formula & case & functional & remark & min E$_{seg}$ vs. substitutional solute in bulk Ru (E$_{seg}$ < 0: segregation favored) [eV] \\
\hline
Hf at the (10-11)[1-210] symmetric tilt grain boundary in hcp Ru & one solute atom per 0.66 nm² & RPBE & the same calculation in r2SCAN missed its lab check & -0.50 \\